Simulation summary

Crystal	Method	Most stable charge state for E_F at midgap [e]
vacant Mo site in free-standing monolayer 2H-MoS2	r²SCAN+rVV10	0.00